H5O2F (space group P21) was studied in r2SCAN, where its ΔE_f equals -1.21 eV/atom.